Computed values

Within HSE, O8Si2TiZr in Immm (constrained to the ZrTiGe2O8 lattice) is found to have a calculated bandgap energy of 2.80 eV.